Computed values

Q: What does CAM-B3LYP give for I-site Cl in Cs2ThI6 [P-3m1] (1 in every 18 substituted)?
A: The calculated largest eigenvalue gap in the neighborhood of the Fermi level is 6.984 eV and the calculated ε(lowest unoccupied) − ε(highest occupied) is 6.984 eV.

Task: estimate the r²SCAN+D3(BJ)-ATM result for a neutral vacant Mg site in CsMg2Zn2As3 [Pmmm] (32 atoms per supercell).
Answer: calculated largest eigenvalue gap in the neighborhood of the Fermi level 1.128 eV and calculated ε(lowest unoccupied) − ε(highest occupied) 0.000 eV

Task: estimate the TPSSh result for Zr-site Lu in zirconium oxide [P42/nmc] (1 in every 8 substituted) (remark: doubtful: the moment doesn't fit the electron count, so bands are partly filled on this k-mesh).
Answer: calculated largest eigenvalue gap in the neighborhood of the Fermi level 4.804 eV, calculated ε(lowest unoccupied) − ε(highest occupied) 0.000 eV, total magnetization of the cell 0.750 Bohr magnetons and largest atomic spin magnetic moment 0.049 Bohr magnetons
In experiments on undoped ZrO2 (tetragonal, P42/nmc), the band gap is 5.8 eV.

Q: What does HSE06+D3(BJ) give for a neutral vacant S site (site 4 of 4) in ZrSnPt2S8 [P-3m1] (36 atoms per supercell)?
A: The calculated largest eigenvalue gap in the neighborhood of the Fermi level is 0.619 eV and the calculated ε(lowest unoccupied) − ε(highest occupied) is 0.619 eV.

Task: estimate the DSH result for Se-site S in CdHgC4N4Se4 [P1] (1 in every 8 substituted).
Answer: calculated largest eigenvalue gap in the neighborhood of the Fermi level 4.536 eV and calculated ε(lowest unoccupied) − ε(highest occupied) 4.536 eV

Q: What does vdW-DF3-opt1 give for Se-site S (next to 3 Mg and 3 Pb) in MgPbSe2 [C2/m] (1 in every 16 substituted)?
A: The calculated largest eigenvalue gap in the neighborhood of the Fermi level is 0.760 eV and the calculated ε(lowest unoccupied) − ε(highest occupied) is 0.760 eV.

Task: estimate the HISS result for a neutral vacant Al site (site 2 of 3) in InGaAl3P5 [P1] (40 atoms per supercell).
Answer: calculated largest eigenvalue gap in the neighborhood of the Fermi level 1.035 eV, total magnetization of the cell 3 Bohr magnetons and largest atomic spin magnetic moment 0.428 Bohr magnetons

Q: What does DFT (r2SCAN) give for α-germanium(II) telluride [R3m]?
A: The calculated largest eigenvalue gap in the neighborhood of the Fermi level is 0.599 eV and the calculated ε(lowest unoccupied) − ε(highest occupied) is 0.599 eV.
In the lab, it shows an optical gap of 0.8 eV (crystalline, approximate absorption edge, probably Burstein-shifted above the true gap).

Task: estimate the HISS result for Si6Ge5Sn [P-4m2].
Answer: calculated largest eigenvalue gap in the neighborhood of the Fermi level 0.868 eV and calculated ε(lowest unoccupied) − ε(highest occupied) 0.868 eV

Task: estimate the hybrid DFT (HSE06) result for a neutral S vacancy (site 1 of 3) in Pb3SnS4 [Pmn21] (32-atom cell).
Answer: calculated largest eigenvalue gap in the neighborhood of the Fermi level 0.510 eV and calculated ε(lowest unoccupied) − ε(highest occupied) 0.510 eV

Task: estimate the HLE17 result for MgPb2Sn2Se5 [Imm2].
Answer: calculated largest eigenvalue gap in the neighborhood of the Fermi level 0.806 eV and calculated ε(lowest unoccupied) − ε(highest occupied) 0.806 eV

Q: What does hybrid DFT (HSE06) give for SnSi2Ge3 [Cc]?
A: The calculated largest eigenvalue gap in the neighborhood of the Fermi level is 0.917 eV and the calculated ε(lowest unoccupied) − ε(highest occupied) is 0.917 eV.

Task: estimate the hybrid DFT (HSE06) result for Si substituting for Sn in CaSnF6 [Fm-3m] (1 in 4).
Answer: calculated largest eigenvalue gap in the neighborhood of the Fermi level 7.495 eV and calculated ε(lowest unoccupied) − ε(highest occupied) 7.495 eV

Task: estimate the LAK result for Sn-site Ti in HfSnPtS6 [P3m1] (1 in every 4 substituted).
Answer: calculated largest eigenvalue gap in the neighborhood of the Fermi level 0.668 eV and calculated ε(lowest unoccupied) − ε(highest occupied) 0.668 eV

Task: estimate the DFT (r2SCAN) result for Al-site Ni in aluminium antimonide [F-43m] (1 in every 27 substituted) (remark: doubtful: the moment doesn't fit the electron count, so bands are partly filled on this k-mesh).
Answer: calculated largest eigenvalue gap in the neighborhood of the Fermi level 0.873 eV and calculated ε(lowest unoccupied) − ε(highest occupied) 0.000 eV
In the lab, undoped AlSb (F-43m) shows a band gap of 1.6 eV (300 K).

Q: What does hybrid DFT (HSE06) give for Cd-site Ti in zincblende cadmium(II) selenide (1 in every 16 substituted)?
A: The calculated largest eigenvalue gap in the neighborhood of the Fermi level is 1.040 eV, the calculated ε(lowest unoccupied) − ε(highest occupied) is 0.560 eV, the total magnetization of the cell is 2 Bohr magnetons and the largest atomic spin magnetic moment is 1.661 Bohr magnetons.
Measurements on undoped CdSe (zincblende, F-43m) find a band gap of 1.67 eV.

Q: What does r²SCAN0 give for Cl-site Se (site 2 of 2) in thallium cadmium trichloride [Imma] (1 in every 18 substituted)?
A: The calculated largest eigenvalue gap in the neighborhood of the Fermi level is 2.400 eV, the calculated ε(lowest unoccupied) − ε(highest occupied) is 2.400 eV, the total magnetization of the cell is 1 Bohr magnetons and the largest atomic spin magnetic moment is 0.644 Bohr magnetons.

Q: What does hybrid DFT (HSE06) give for Br-site Se (next to 1 Ca and 2 Pb) in a sheet of Ca2PbBr6 (1 in every 18 substituted)?
A: The calculated largest eigenvalue gap in the neighborhood of the Fermi level is 3.049 eV, the calculated ε(lowest unoccupied) − ε(highest occupied) is 0.812 eV, the total magnetization of the cell is 1 Bohr magnetons and the largest atomic spin magnetic moment is 0.556 Bohr magnetons.

Q: What does hybrid DFT (HSE06) give for Sc3InS6 [R3]?
A: The calculated largest eigenvalue gap in the neighborhood of the Fermi level is 2.413 eV and the calculated ε(lowest unoccupied) − ε(highest occupied) is 2.413 eV.

Q: What does M06-SX give for Pb5SnS3Se3 [P3m1]?
A: The calculated largest eigenvalue gap in the neighborhood of the Fermi level is 0.714 eV and the calculated ε(lowest unoccupied) − ε(highest occupied) is 0.714 eV.

Task: estimate the hybrid DFT (HSE06) result for ScSi2TaO8 [I-4].
Answer: calculated largest eigenvalue gap in the neighborhood of the Fermi level 5.274 eV and calculated ε(lowest unoccupied) − ε(highest occupied) 5.274 eV

Q: What does DD-r²SCANH give for Sr substituting for Ba in BaTeS3 [Pnma] (1 in 8)?
A: The calculated largest eigenvalue gap in the neighborhood of the Fermi level is 3.149 eV and the calculated ε(lowest unoccupied) − ε(highest occupied) is 3.149 eV.

Task: estimate the DFT (PBEsol) result for LiBaAlF6 [P312].
Answer: calculated largest eigenvalue gap in the neighborhood of the Fermi level 7.143 eV and calculated ε(lowest unoccupied) − ε(highest occupied) 7.143 eV

Q: What does HISS give for N-site P (site 5 of 8) in ZnN6 [P1] (1 in every 24 substituted)?
A: The calculated largest eigenvalue gap in the neighborhood of the Fermi level is 3.797 eV and the calculated ε(lowest unoccupied) − ε(highest occupied) is 3.797 eV.

Task: estimate the DFT (r2SCAN) result for In2Al5As5Sb2 [Cm].
Answer: calculated largest eigenvalue gap in the neighborhood of the Fermi level 0.889 eV and calculated ε(lowest unoccupied) − ε(highest occupied) 0.889 eV

Q: What does hybrid DFT (HSE06) give for B substituting for Si (site 1 of 6) in PtSi3P2 [P1] (16.7% B)?
A: The calculated largest eigenvalue gap in the neighborhood of the Fermi level is 0.542 eV and the calculated ε(lowest unoccupied) − ε(highest occupied) is 0.000 eV.

Q: What does r²SCAN+D3(BJ) give for O-site Se (site 2 of 2) in scandium orthoaluminate perovskite [Pnma] (1 in every 24 substituted) (remark: doubtful: the cell isn't fully relaxed)?
A: The calculated largest eigenvalue gap in the neighborhood of the Fermi level is 4.099 eV and the calculated ε(lowest unoccupied) − ε(highest occupied) is 4.099 eV.

Q: What does DFT (PBEsol) give for S substituting for P (site 5 of 5) in In5GaP5As [Cm] (1 in 15)?
A: The calculated largest eigenvalue gap in the neighborhood of the Fermi level is 0.462 eV and the calculated ε(lowest unoccupied) − ε(highest occupied) is 0.000 eV.

Task: estimate the hybrid DFT (HSE06) result for Cu-site Ta in wurtz-stannite Cu2CdSiS4 (1 in every 8 substituted) (remark: doubtful: the moment doesn't fit the electron count, so bands are partly filled on this k-mesh).
Answer: calculated largest eigenvalue gap in the neighborhood of the Fermi level 1.363 eV, calculated ε(lowest unoccupied) − ε(highest occupied) 0.000 eV, total magnetization of the cell 1.75 Bohr magnetons and largest atomic spin magnetic moment 0.742 Bohr magnetons
As measured, undoped Cu2CdSiS4 (orthorhombic, Pmn21) has a band gap of 2.45 eV.

Task: estimate the HSEsol result for a neutral Se self-interstitial in Pb3SnSSe3 [Amm2] (32 atoms per supercell) (remark: doubtful: the cells may differ in a second way, such as a distortion that only some of them made, so their differences needn't come from the stated change).
Answer: calculated largest eigenvalue gap in the neighborhood of the Fermi level 0.237 eV and calculated ε(lowest unoccupied) − ε(highest occupied) 0.237 eV

Q: What does SCAN+rVV10 give for KNa2BiBr6 [R3]?
A: The calculated largest eigenvalue gap in the neighborhood of the Fermi level is 3.847 eV and the calculated ε(lowest unoccupied) − ε(highest occupied) is 3.847 eV.

Q: What does DFT-LDA give for a neutral N self-interstitial in InGa6AlN8 [P3m1] (48 atoms per supercell) (remark: doubtful)?
A: The calculated largest eigenvalue gap in the neighborhood of the Fermi level is 0.215 eV.